DFT results

| Crystal | Space group | Functional | E_form [eV per atom] |
|---|---|---|---|
| SCBO (SrCu2(BO3)2) | I4/mcm, tetragonal | DFT (r2SCAN) | -2.10 |
| CsZn2(BO3)Cl2 | R32, rhombohedral | DFT (r2SCAN) | -2.05 |